First-principles data

| compound | space group | case | method | remark | result |
|---|---|---|---|---|---|
| HfZr2Se3Te3 | - | Sb substituting for Te (site 3 of 3) in a sheet, 1 in 9 | r2SCAN+SOC | - | DOS near E<sub>F</sub> (about ±0.4 eV) 0.167 states/eV per atom |
| VMgI<sub>4</sub> | - | neutral I monovacancy (v<sub>I</sub>) (next to 2 Mg and 1 V) in a sheet, simulation box of 36 atoms | r2SCAN meta-GGA | - | calculated largest gap near E<sub>F</sub> 0.924 eV; calculated highest occupied to lowest unoccupied eigenvalue gap 0.924 eV |
| Ru<sub>4</sub>LiNa<sub>3</sub>O<sub>8</sub> | No. 12 | - | GGA-PBEsol | - | cell volume per atom 9.4 A^3/atom |
| Sn<sub>2</sub>V<sub>2</sub>SSe<sub>7</sub> | No. 8 | substitutional P on the Se site (P<sub>Se</sub>) (site 5 of 7), 14.3% P substitution | DFT-LDA | - | DOS near E<sub>F</sub> (about ±0.4 eV) 0.657 states/eV per atom; spin polarization P close to the Fermi level 17.18 %; net magnetic moment of the simulation cell (spin only) 1.053 μB; largest single-site spin moment (m<sub>max</sub>) 1.079 μB |
| MgRhPdGa | F-43m | neutral Ga-on-Pd antisite, 32-atom cell, from the pure elements | GGA-PBEsol | - | E<sub>f</sub> 1.95 eV |
| Ga<sub>11</sub>Ta<sub>8</sub>Hf<sub>12</sub>Ge | No. 38 | - | GGA-PBEsol | - | DOS near E<sub>F</sub> (about ±0.4 eV) 0.508 states/eV per atom |
| In<sub>5</sub>Pt (100) surface | No. 11 | 12.5 Å thick film | GGA-PBEsol | - | E<sub>vac</sub> − E<sub>F</sub> 4.18 eV |
| CrHfSi (100) surface | No. 62 | 13.3 Å thick film | r2SCAN meta-GGA | doubtful | DOS near E<sub>F</sub> (about ±0.2 eV) 0.476 states/eV per atom; spin polarization P close to the Fermi level -5.22 %; largest single-site spin moment (m<sub>max</sub>) 3.478 μB |